DFT results

## Zn3InGaO6 in R3m, no. 160, under an applied pressure of 10 GPa
PBE results
change in volume: -5.856 %